DFT results

1. monoclinic Sc2Zr2Fe2Si3Ge in Cm, monoclinic: LDA (remark: doubtful: it includes the strain energy of another functional's geometry) excess enthalpy over a mechanical mixture of C2/m ScZrFeGe2 and C2/m ScZrFeSi2 16.93 meV/atom